First-principles data

Ag5PdSn2 (I4/mmm)
functional: DFT (r2SCAN)
remark: doubtful: the cell and its end members may not have kept one structure
energy of mixing from Pd3Sn and Ag3Sn in the Pm-3m structure: 2.889 meV/atom